DFT results

## α-cristobalite SiO2(101) surface with a single-silanol density of 4.9 nm⁻², reaction O-WCl4* + BEt3 → O-WEtCl3* + BEt2Cl (ligand swap with a co-reactant; following O-H* + WCl5 → O-WCl4* + HCl; the grafted W is bonded to one O and one OH of the surface), surface cell area 1.63 nm²
rev-vdW-DF2//r2SCAN+rVV10 results
remark: not checked against measurements; the reference surface relaxed to a lower form
E_a from the adsorbed state: 0.97 eV
relative energy of the transition state (zero = separated reactants): 0.43 eV
E_a,rev (from adsorbed products): 0.50 eV
overall kinetic barrier for reaction and desorption (largest cumulative climb between any state and a later one): 0.97 eV